Calculated properties

- Li5Tl2 [R-3m], Cd_Tl defect, 1/8 substitution: SevenNet-0 (machine-learned potential) substitution energy 0.08 eV
- TaMoNiAl [F-43m]: PET-OMat-S (machine-learned potential) bulk modulus 184 GPa
- Hg2Zn3S4Se [Cm], Sb substituting for S (site 3 of 4), 1 in 20: optPBE-vdW (remark: doubtful: it includes the strain energy of another functional's geometry) substitution energy 2.30 eV
- ordered AgCd1.5Hg0.5AlS4 [Pm]: PET-OMat-S (machine-learned potential) bulk modulus 49 GPa
- HfTi4NbN6 [P4mm], neutral Ti-on-Nb antisite, 48-atom cell, from the pure elements: DFT (PBEsol) (remark: doubtful) formation energy -1.54 eV
- CrRh6Sn [P4/mmm], C_i (q = 0) defect, supercell size: 32 atoms: DFT (PBEsol) density of states within about 0.4 eV of the Fermi level 0.781 states/eV per atom, spin polarisation near the Fermi level 18.14 %, largest spin moment on one atom 1.137 μB
- L12 TaRh3 [Pm-3m], Cd_Ta defect, 1/8 substitution: DFT (PBEsol) (remark: doubtful) substitution energy 2.65 eV
- PtTe [P42/mmc], (101) surface, 6.8 Å film: PET-OMAD-S (machine-learned potential) surface energy 0.51 J/m2
- HfMoAs [P31m], V_Mo (q = 0) defect, 27 atoms per supercell, pure elements as reference: hybrid DFT (HSE06) (remark: doubtful: it includes the strain energy of another functional's geometry) formation energy 1.26 eV
- cubic Laves phase TaCo2, Rh_Co defect, 1/16 substitution: DFT (r2SCAN) substitution energy -0.21 eV
- Ba3Sr2Sb3 [P63/mcm], Ca_Sr defect, 1/12 substitution: hybrid DFT (HSE06) density of states within about 0.4 eV of the Fermi level 0.329 states/eV per atom
- ordered Hg0.5Zn0.5Se0.75Te0.25 [P-4m2]: DFT (r2SCAN) computed gap between filled and empty levels 0.113 eV
- AgAu7CuSn2 [Cm]: DFT (r2SCAN) mean distance from Au to its 9 nearest neighbours 2.870 Å, mean distance from Ag to its 9 nearest neighbours 2.906 Å
- AuAl [Pnma], (010) surface, 5.3 Å film: DFT (r2SCAN) surface energy 1.12 J/m2
- ordered PdGe0.5Si0.5 [P4mm], (110) facet, t_film = 14.5 Å: OFR2 (remark: doubtful) work function 4.63 eV
- Ruddlesden–Popper Sr4Ti3O10, Ga_Ti defect (site 2 of 2), dopant: Ga, 16.7%: DFT (r2SCAN) (remark: doubtful: the moment doesn't fit the electron count, so bands are partly filled on this k-mesh) net spin moment of the cell 0.875 μB, largest spin moment on one atom 0.103 μB